Computed values

| compound | space group | method | remark | electron effective mass m* [m_e] |
|---|---|---|---|---|
| BaMgOS | P63mc | r²SCAN+D3(BJ)-ATM | - | 0.32 |
| AsPO2F6 | P-1 | HSE06+D3(BJ) | - | 1.04 |
| CsRbS2 | Imm2 | LDA | - | 0.64 |
| ScBiS3 | R3c | mTASK | - | 0.79 |
| Sn2TeS6 | P-31m | LDA | - | 0.43 |
| HfMn2O6 | P-31m | HSE06 | not the ground state; doubtful | 0.83 |
| Ag2PbSe2O8 | R-3m | GGA-PBEsol | - | 0.48 |
| Cs4GaI5 | I4 | GGA-PBEsol | doubtful | 0.73 |